crystal	space group	theory	energy at which direct absorption first reaches 10 per micrometre [eV]	linear absorption coefficient (direct transitions, 589 nm) [per μm]	ideal solar conversion efficiency of a 0.5 micron thick PV cell without phonon-assisted absorption [%]
CsH (cesium hydride)	Pm-3m	r2SCAN+rVV10 shifted to the HSE06 gap	4.04	0.00	0.7